Within DFT-PBE, Hg5Se2Te3 [Cm] is found to have an average volume per atom of 34.3 Å3/atom. Within DFT-PBEsol, Cd₃MgO₄ [Pm] is found to have an average volume per atom of 15.1 Å3/atom.